Ni impurity in TaN in P-6m2, hexagonal (element-rich limits at μ_i = μ_i(pure element) or where a vacancy formation energy reaches zero, other compounds neglected) was studied in PBEsol on r²SCAN geometries (remark: the same calculation in r2SCAN missed its lab check; this route is in doubt), where its equilibrium E_a for Ta-vacancy-assisted diffusion from the ground-state site, Ta-rich equals 6.26 eV and its activation energy for Ta-vacancy-mediated diffusion at equilibrium under N-rich conditions, referenced to the most stable site equals 3.60 eV.
Within r²SCAN ΔSCF, the lithium interstitial in monoclinic HfO2 (charge +1, atom: Li with 5 O at 1.81 to 2.17 Å and 3 Hf at 2.42 to 2.83 Å, part of the defect) (remark: such values missed their lab check, which had only other elements) is found to have a Li 1s BE shift referenced to the lithium-on-hafnium defect with charge -3 of 1.23 eV, a Li 1s initial-state CLS vs. Li_Hf (q = -3) of 1.95 eV and a core-hole screening contribution to the Li 1s binding-energy shift with respect to substitutional Li_Hf with charge -3 of -0.72 eV.
Within r²SCAN-D4/SMD//B3LYP-D4, Si-Si bond cleavage in Si(OH)3-SiH2OH (a cluster model of silicon) by HF in aqueous solution (3 extra explicit H2O, [etchant] = 1 M, associative pathway) (remark: this method missed its lab check) is found to have a G_rel of the reactant complex (RC) at 25 °C, with the infinitely separated reactants set to zero of 7.8 kJ mol⁻¹, a free energy of TS1 (Si–F formation with H transfer) relative to the isolated reactants at 25 °C of 45.3 kJ mol⁻¹, a ΔG for forming the first intermediate, an adduct, from the separate reactants at 25 °C of 23.4 kJ mol⁻¹, a Gibbs free energy of TS2 (Si–Si bond cleavage) relative to the separated reactants at 25 °C of 75.8 kJ mol⁻¹, a Gibbs energy of the 2nd intermediate with respect to the infinitely separated reactants at 25 °C (bond ruptured, new group attached to the centre) of 43.6 kJ mol⁻¹ and a Gibbs free energy change at 25 °C from the separated reactants to the third transition state (2 H transfers) of 43.3 kJ mol⁻¹.
The band of the rock of CH3 bonded to C (mixed with the C-C stretch of CH2 bonded to C and Si; wag of CH2 bonded to C and Si; the highest in wavenumber of 3 such; one mode per cell) at the reacting site after the step Si-H* + Si(nPr)Cl3 → Si-Si(nPr)Cl2* + HCl on H-terminated Si(100)-(2×1) (one H per dimer atom) (cell area 1.2 nm²) was studied in GGA-PBEsol (remark: not checked against measurements; the product may have lower forms; rough, from few k-points), where its I_IR per cell (in-plane, x + y) equals 32 km/mol.